Computed values

Formula & Space group & Theory & Remark & Ratio of bulk modulus to shear modulus & vl [km s⁻¹] & Transverse wave speed cT [km s⁻¹] & Mean sound velocity vm [km s⁻¹] & ΘD [K] & Minimum lattice contribution to the thermal conductivity [W/(m·K)] \\
\hline
tetragonal Mg(VO)₂(PO₄)₂·4H₂O & I4/m, no. 87 & r2SCAN+U & - & 2.42 & 6.81 & 3.52 & 3.94 & 549 & 1.7 \\
orthorhombic V₁₀Ge₃Si₃ & Fmm2, no. 42 & r²SCAN & metallic, and in good metals electrons carry most of the heat & 1.27 & 7.12 & 4.42 & 4.87 & 611 & 1.6 \\
LaZr2Ni9 & R-3m & r²SCAN & metallic, and in good metals electrons carry most of the heat & 2.57 & 5.43 & 2.75 & 3.08 & 383 & 1.1 \\
monoclinic LiErP₄O₁₂ & C2/c, no. 15 & r²SCAN & - & 1.58 & 5.52 & 3.23 & 3.58 & 465 & 1.3 \\